Computed values

formula, case, functional, remark, "Zn 1s binding energy shift in the initial-state approximation, relative to the Zn mean in the pristine film [eV]", "Zn 1s binding energy shift without final-state effects, relative to the same atom in the absence of the defect [eV]"
a-InGaZnO4 at a low density of 5.24 g/cm³, "Zn atom (bonded to 4 O; 2.16 Å from the defect) at an O vacancy (charge +2; the missing O was bonded to 2 In and 2 Zn; nearest metals In at 2.0 Å, Zn at 2.2 Å, Zn at 2.3 Å, Ga at 3.4 Å and Ga at 3.8 Å)", DFT-r2SCAN, "not checked against measurements; a learned potential made the glass; includes a lasting rearrangement of the glass; without the cell's charged background, about 0.2 eV higher per unit of positive charge; with the core hole its sign may differ", 0.48, 0.54
amorphous In-Zn-O with In:Zn = 1:1, "Zn atom (bonded to 4 O; 2.75 Å from the defect) at interstitial H (charge -1; as a hydroxyl; nearest metals Zn at 2.5 Å, Zn at 2.5 Å, Zn at 2.6 Å, In at 2.6 Å and In at 2.6 Å)", DFT-r2SCAN, "not checked against measurements; a learned potential made the glass; metals trap two of the electrons, and in HSE06 such forms are almost never as stable as charge +1; without the cell's charged background, about 0.2 eV higher per unit of positive charge; with the core hole its sign may differ", 0.52, -0.33
"amorphous mixed oxide of indium, gallium and zinc in the atomic proportions 1:1:2", "Zn atom (bonded to 4 O; 3.90 Å from the defect) at an O vacancy holding two H (charge +2; as one H on metal and a hydroxyl; the missing O was bonded to 1 In, 1 Ga and 2 Zn; nearest metals In at 2.0 Å, Zn at 2.2 Å, Zn at 2.4 Å, Ga at 2.6 Å and Zn at 3.5 Å)", DFT-r2SCAN, "not checked against measurements; a learned potential made the glass; includes a lasting rearrangement of the glass; without the cell's charged background, about 0.2 eV higher per unit of positive charge; with the core hole its sign may differ", -0.20, 0.13
amorphous In-Ga-Zn oxide (In:Ga:Zn = 1:3:6), "Zn atom (bonded to 4 O; 3.88 Å from the defect) at interstitial H (charge -1; as H on metal; nearest metals Zn at 1.6 Å, Zn at 1.6 Å, In at 2.7 Å, Zn at 3.1 Å and Zn at 3.2 Å)", DFT-r2SCAN, "not checked against measurements; a learned potential made the glass; usually not the lowest form at this charge; includes a lasting rearrangement of the glass; without the cell's charged background, about 0.2 eV higher per unit of positive charge; with the core hole its sign may differ", -0.09, 0.08